* tetragonal (P42/nmc) ZrO2 with Sc on 6.25% of the cation sites and Mo on 3.12% of the cation sites, stress-free, one quasi-random Zr29Sc2MoO64 cell: r2SCAN+rVV10 (remark: this method missed its lab check) mean static relative permittivity at constant strain 42.7, lowest principal static dielectric constant at constant strain 19.7, intermediate principal static dielectric constant at constant strain 53.7, greatest principal value of the static relative permittivity tensor at zero strain change 54.8
* anatase TiO2:Zr (1 Zr_Ti per 8 f.u.), pseudomorphic (001) layer, biaxial strain ε_∥ = 0%, P-42m, indexed on the ideal anatase cell with b ≥ a, one domain, constant-strain conditions at 0 K: r2SCAN+rVV10 with PBEsol's Born charges and ε∞ (remark: this method missed its lab check) average static dielectric constant 61.3, out-of-plane ε(0) 25.8, static dielectric constant along a 79.1, static ε_r along b 79.1, static k value in the c direction 25.8
* P42/nmc ZrO2 containing 6.25 cation% La, 3.12 cation% Ti and compensating vacancies on 1.56% of O sites, cell and ions relaxed to zero stress, single Zr29La2TiO63 SQS cell: r2SCAN (remark: the same calculation in r2SCAN+rVV10 missed its lab check; the tetragonal cell is distorted, and is tetragonal only on average) mean static relative permittivity at constant strain 43.3, lowest principal static dielectric constant at constant strain 22.8, intermediate principal static dielectric constant at constant strain 49.6, greatest principal value of the static relative permittivity tensor at zero strain change 57.5
* tetragonal P42/nmc ZrO2 containing 6.25 Sr atoms per 100 cation sites and 3.12 compensating vacancies per 100 O sites (dopants successively filling adjacent cation sheets normal to the polar phase's [010] direction), variable-cell relaxation to zero stress, Zr30Sr2O62 supercell: LDA (remark: the same calculation in r2SCAN+rVV10 missed its lab check) mean static relative permittivity at constant strain 32.9, lowest principal static dielectric constant at constant strain 29.3, intermediate principal static dielectric constant at constant strain 33.8, greatest principal value of the static relative permittivity tensor at zero strain change 35.5
* tetragonal HfO2:Ti (P42/nmc, Ti at 6.25% of cations), polar-phase (111) in-plane lattice, ε_∥ = +2%, this phase in its lowest-energy epitaxial orientation, single quasirandom Hf30Ti2O64 supercell: r2SCAN (remark: the same calculation in r2SCAN+rVV10 missed its lab check; the tetragonal cell is distorted, and is tetragonal only on average) mean static relative permittivity at constant strain 42.8, static ε^S_33 in the film frame, fourfold axis at ~55° to the film normal 40.5, lowest principal static dielectric constant at constant strain 18.6, intermediate principal static dielectric constant at constant strain 36.8, greatest principal value of the static relative permittivity tensor at zero strain change 73.1
* Ce-doped monoclinic ZrO2 (P21/c) with 12.5% of the cations substituted and the dopants clustered on neighboring sites, variable-cell relaxation to zero stress, Zr28Ce4O64 supercell: HSE06 mean static relative permittivity at constant strain 21.0, lowest principal static dielectric constant at constant strain 18.2, intermediate principal static dielectric constant at constant strain 21.5, greatest principal value of the static relative permittivity tensor at zero strain change 23.4
* In-substituted polar orthorhombic HfO2 with In on 6.25% of cation sites and 1.56% of the O sites vacant to compensate it, (111) film, -2% biaxial strain, one Hf30In2O63 SQS: r2SCAN+rVV10 (remark: not checked against measurements) mean static relative permittivity at constant strain 19.8, ε_zz^S (static, z along the film normal) 21.1, direction-averaged optical permittivity 4.70, clamped static relative permittivity along a (long axis) 17.5, ε_22(0), electronic plus ionic, at fixed strain 20.8, static dielectric constant along the polar c axis at fixed strain 21.1
* polar o-phase HfO2 with Zr replacing 50% of the cations plane by plane, in adjacent cation planes normal to its a axis, variable-cell relaxation to zero stress, Hf16Zr16O64 supercell: r2SCAN+rVV10 mean static relative permittivity at constant strain 22.9, clamped static relative permittivity along a (long axis) 20.0, ε_22(0), electronic plus ionic, at fixed strain 24.8, static dielectric constant along the polar c axis at fixed strain 23.8
* m-Hf0.5Zr0.5O2 (space group P21/c) with substitutional La at 3.12% and Gd at 3.12% of cation sites plus charge-compensating vacancies at 1.56% of O sites, cell and ions relaxed to zero stress, single Hf15Zr15LaGdO63 SQS cell: PBEsol mean static relative permittivity at constant strain 19.9, lowest principal static dielectric constant at constant strain 16.6, intermediate principal static dielectric constant at constant strain 20.9, greatest principal value of the static relative permittivity tensor at zero strain change 22.1
* rutile TiO2 with 4 Ti replaced by Sc and 4 by Ta in a supercell of 8 formula units, lowest arrangement found, stress-free, space group P-421m, the ideal rutile cell's axes a ≤ b, single domain at 0 K and fixed strain: PBEsol (remark: the same calculation in r2SCAN+rVV10 missed its lab check; undoped rutile TiO2 comes out much too soft) average static dielectric constant 36.5, static dielectric constant along a 38.4, static ε_r along b 38.4, static k value in the c direction 32.7
* Sr-doped m-ZrO2 (P21/c), 3.12 cat% Sr, with 1.56% compensating O vacancies, polar-phase (001) in-plane lattice, ε_∥ = -3%, this phase in its lowest-energy epitaxial orientation, single quasirandom Zr31SrO63 supercell: LDA (remark: not checked against measurements) mean static relative permittivity at constant strain 18.5, out-of-plane static dielectric constant (constant strain, long axis parallel to the film normal, twofold axis perpendicular to it) 16.0, direction-averaged optical permittivity 5.30, lowest principal static dielectric constant at constant strain 15.9, intermediate principal static dielectric constant at constant strain 19.2, greatest principal value of the static relative permittivity tensor at zero strain change 20.5
* Ge-substituted Pca2₁ ZrO2, 6.25% of cation sites, (001) film, 0% biaxial strain, one Zr30Ge2O64 SQS: r2SCAN+rVV10 (remark: not checked against measurements) mean static relative permittivity at constant strain 26.9, ε_zz^S (static, z along the film normal) 31.1, direction-averaged optical permittivity 4.99, clamped static relative permittivity along a (long axis) 20.3, ε_22(0), electronic plus ionic, at fixed strain 29.1, static dielectric constant along the polar c axis at fixed strain 31.1
* Ti-substituted Pca2₁ ZrO2, 6.25% of cation sites, (001) film, +2% biaxial strain, one Zr30Ti2O64 SQS: PBEsol (remark: not checked against measurements) mean static relative permittivity at constant strain 31.2, ε_zz^S (static, z along the film normal) 32.7, direction-averaged optical permittivity 5.60, clamped static relative permittivity along a (long axis) 24.6, ε_22(0), electronic plus ionic, at fixed strain 36.3, static dielectric constant along the polar c axis at fixed strain 32.7
* 4-formula-unit perovskite SrTiO3 cell containing 2 Y in place of Ti and 1 vacant O site, most stable configuration found, fully relaxed, Pm symmetry, pseudocubic a ≤ b ≤ c, clamped single-domain values at 0 K: LDA (remark: the same calculation in r2SCAN+rVV10 missed its lab check; omits the quantum motion that keeps real SrTiO3 non-polar) average static dielectric constant 20.0, static dielectric constant along a 23.3, static ε_r along b 20.7, static k value in the c direction 15.9
* tetragonal-phase Hf0.5Zr0.5O2 (P42/nmc) with substitutional nitrogen on 3.12% of the anion sublattice and 1.56% of oxygen sites left empty as compensating vacancies, cell and ions relaxed to zero stress, single Hf16Zr16O61N2 SQS cell: PBEsol (remark: the same calculation in r2SCAN+rVV10 missed its lab check) mean static relative permittivity at constant strain 51.6, lowest principal static dielectric constant at constant strain 21.1, intermediate principal static dielectric constant at constant strain 60.6, greatest principal value of the static relative permittivity tensor at zero strain change 73.2
* SrTiO3 in the perovskite structure with 1 La and 1 Al substituting for Sr and Ti, respectively, per 4 f.u., lowest arrangement found, (111) film clamped to the lattice of SrRuO3, space group P1, pseudocubic axes a ≤ b ≤ c, single domain at 0 K and fixed strain: PBEsol (remark: the same calculation in r2SCAN+rVV10 missed its lab check; functionals disagree on how polar it is; for one orientation of the dopants; the cell is polar, so this may be a frozen ferroelectric's response; omits the quantum motion that keeps real SrTiO3 non-polar) average static dielectric constant 131, out-of-plane ε(0) 112, static dielectric constant along a 167, static ε_r along b 147, static k value in the c direction 78.7